{"formula": "rhombohedral GaInMgO4", "sg": "R3m", "xc": "r2SCAN meta-GGA", "electron band mass [mₑ]": 0.28}
{"formula": "Sr6PbO8", "sg": "Fm-3m", "xc": "r2SCAN meta-GGA", "electron band mass [mₑ]": 0.43}
{"formula": "CsMn(SCN)3", "sg": "P21/c", "xc": "r2SCAN meta-GGA", "electron band mass [mₑ]": 27.00}
{"formula": "rhombohedral B2Br8NaTl", "sg": "R-3", "xc": "r2SCAN+rVV10", "electron band mass [mₑ]": 1.50}
{"formula": "tetragonal AgCs5O2Po", "sg": "P4/mmm", "xc": "r2SCAN+rVV10", "electron band mass [mₑ]": 0.64}
{"formula": "monoclinic C12H14Cl2I4N2Pb", "sg": "P2_1/c", "xc": "r2SCAN+rVV10", "electron band mass [mₑ]": 0.53}
{"formula": "monoclinic AtCs3O6Rb2", "sg": "C2/m", "xc": "r2SCAN meta-GGA", "electron band mass [mₑ]": 0.79}
{"formula": "rhombohedral Ba2MnO6Pd", "sg": "R-3m", "xc": "r2SCAN+U", "electron band mass [mₑ]": 2.80}
{"formula": "orthorhombic Ag2GdSe4Tb", "sg": "Cmm2", "xc": "r2SCAN meta-GGA", "electron band mass [mₑ]": 0.40}
{"formula": "triclinic Cl6LiNa2Ti", "sg": "P1", "xc": "r2SCAN+U", "electron band mass [mₑ]": 16.00}
{"formula": "monoclinic Li2Ni3O8Rh", "sg": "C2/m", "xc": "r2SCAN+U", "electron band mass [mₑ]": 1.60}
{"formula": "monoclinic P8Sr5", "sg": "C2/m", "xc": "r2SCAN+rVV10", "electron band mass [mₑ]": 0.63}
{"formula": "rhombohedral BiK4S8Sm3", "sg": "R-3m", "xc": "r2SCAN+rVV10", "electron band mass [mₑ]": 0.69}
{"formula": "Tl2GeTeO6", "sg": "R3", "xc": "r2SCAN+rVV10", "electron band mass [mₑ]": 0.99}
{"formula": "triclinic C8H12ClCu", "sg": "P-1", "xc": "r2SCAN+rVV10", "electron band mass [mₑ]": 3.50}
{"formula": "K2Mg2Be3F12", "sg": "P213", "xc": "r2SCAN meta-GGA", "electron band mass [mₑ]": 0.60}